Computed values

PBEsol (partly with r2SCAN force constants) + T-matrix and Boltzmann transport gives gadolinium replacing carbon (GdC) in 4H-silicon carbide in P6_3mc (4H, C(k) site, q = +2, 1 unpaired electron, off-center Gd, phonon-carrier scattering neglected, defect concentration 1×10²⁰ cm⁻³, T = 300 K, RTA) (remark: the same calculation in r2SCAN missed its lab check on dopants that give free carriers; the defect's scattering is probably a little low; leaves out scattering by the defect's spin or reorientation; may not be converged in the phonon mesh; from a small supercell, whose images affect the defect strongly; rough, as its distortion may be an artifact of one k-point) a 50% accumulation frequency of the lattice thermal conductivity of 4.0 THz and a cutoff phonon mean free path for 50% accumulation of κ_lat of 82 nm.

PBEsol (partly with r2SCAN force constants) + T-matrix and Boltzmann transport predicts that chromium replacing gallium (CrGa) in alpha-gallium oxide in R-3c (charge q = 0, 2S = 3, n_def = 1×10²⁰ cm⁻³, T = 300 K, BTE-RTA) (remark: the same calculation in r2SCAN missed its lab check; leaves out scattering by the defect's spin or reorientation) has a 50% accumulation frequency of the lattice thermal conductivity of 2.5 THz and a cutoff phonon mean free path for 50% accumulation of κ_lat of 67 nm.

HSE06 (partly with r2SCAN force constants) + T-matrix and Boltzmann transport gives arsenic replacing oxygen (AsO) in m-hafnium oxide (within the RTA at 300 K, 1×10²⁰ cm⁻³ defects of net charge +5, arsenic displaced on relaxation to a quasi-interstitial position by the empty threefold oxygen site, scattering by free electrons and holes omitted) (remark: the same calculation in r2SCAN missed its lab check on dopants that give free carriers; the defect's scattering is probably a little low; the host's anharmonic force constants fit less well than usual) a 50% accumulation frequency of the lattice thermal conductivity of 2.0 THz and a cutoff phonon mean free path for 50% accumulation of κ_lat of 28 nm.

PBEsol (partly with r2SCAN force constants) + T-matrix and Boltzmann transport gives tantalum replacing indium (TaIn) in wurtzite indium nitride (BTE-RTA, T = 300 K, q = +2, n_def = 1e20 cm⁻³, carrier-phonon scattering not included) (remark: the same calculation in r2SCAN missed its lab check on dopants that give free carriers; the defect's scattering is probably a little low; from a small supercell, whose images affect the defect strongly; the host's gap nearly or wholly closes in this functional) a 50% accumulation frequency of the lattice thermal conductivity of 1.8 THz and a cutoff phonon mean free path for 50% accumulation of κ_lat of 280 nm.

PBEsol (partly with r2SCAN force constants) + T-matrix and Boltzmann transport gives interstitial Pd in diamond cubic Si in Fd-3m (neutral, 1e20 defects/cm³, 300 K, relaxation-time approximation) (remark: the same calculation in r2SCAN missed its lab check; rough, as an atom is too loosely held to be harmonic) a 50% accumulation frequency of the lattice thermal conductivity of 3.0 THz and a cutoff phonon mean free path for 50% accumulation of κ_lat of 130 nm.

r2SCAN + T-matrix and Boltzmann transport gives Ag on Zn's site in ZnInGaO4 in R3m (ordered model, charge +1, no free-carrier scattering, 1e20 defects/cm³, 300 K, relaxation-time approximation) (remark: this method missed its lab check on dopants that give free carriers; the defect's scattering is probably a little low; the real, disordered material conducts heat much less well) a 50% accumulation frequency of the lattice thermal conductivity of 1.3 THz and a cutoff phonon mean free path for 50% accumulation of κ_lat of 220 nm.

HSE06 (partly with r2SCAN force constants) + T-matrix and Boltzmann transport gives cobalt on a lattice site (CoC) in diamond (carbon) (within the relaxation time approximation at 300 K, 1 × 10^20 defects per cm^3, each with charge -2 and 3 unpaired electrons, no scattering by free carriers) (remark: the same calculation in r2SCAN missed its lab check on dopants that give free carriers; leaves out scattering by the defect's spin or reorientation; from a small supercell, whose images affect the defect strongly) a 50% accumulation frequency of the lattice thermal conductivity of 5.3 THz and a cutoff phonon mean free path for 50% accumulation of κ_lat of 1200 nm.